Calculated properties

r²SCAN + Boltzmann transport gives TiPt8 [#139] (remark: this method missed its lab check) a phonon-limited resistivity at 373 K (along a) of 16.2 μΩ cm, a phonon-limited resistivity at 373 K (along c) of 14.3 μΩ cm and a phonon-limited resistivity at 373 K (averaged over directions) of 15.5 μΩ cm.
RPBE + Boltzmann transport predicts that ZrAu3 [#59] (with the a axis shorter than b) (remark: the same calculation in r2SCAN missed its lab check) has a phonon-limited resistivity at 373 K (along a) of 45.5 μΩ cm, a phonon-limited resistivity at 373 K (along b) of 27.1 μΩ cm, a phonon-limited resistivity at 373 K (along c) of 58.2 μΩ cm and a phonon-limited resistivity at 373 K (averaged over directions) of 39.5 μΩ cm.
RPBE + Boltzmann transport gives LuNi2Si2 [#139] (remark: the same calculation in r2SCAN missed its lab check) a phonon-limited resistivity at 373 K (along a) of 27.4 μΩ cm, a phonon-limited resistivity at 373 K (along c) of 14.9 μΩ cm and a phonon-limited resistivity at 373 K (averaged over directions) of 21.4 μΩ cm.
PBEsol + Boltzmann transport predicts that C49 titanium disilicide [#63] (remark: the same calculation in r2SCAN missed its lab check) has a phonon-limited resistivity at 373 K (along a) of 16.7 μΩ cm, a phonon-limited resistivity at 373 K (along b) of 45.0 μΩ cm, a phonon-limited resistivity at 373 K (along c) of 16.3 μΩ cm and a phonon-limited resistivity at 373 K (averaged over directions) of 20.9 μΩ cm.